In experiments on Fe2B (I4/mcm), the saturation moment per atom is 1.27 μB (extrapolated to 0 K). We ran r2SCAN meta-GGA on Fe₂B (I4/mcm) (parallel spins) and found that its magnetic moment per atom is 1.55 μ_B/atom.
When Ta₂CoIrGe₂ (Pmc2₁) (biaxial ε∥ = +1.2%, (100) plane) is calculated with r2SCAN meta-GGA, the cell length a is 3.739 Å, the b is 7.364 Å, the lattice parameter c is 6.458 Å, the ρ is 14.16 g/cm^3, the average nearest-neighbour interatomic distance is 2.477 Å and the min. Ta–1NN distance is 2.648 Å.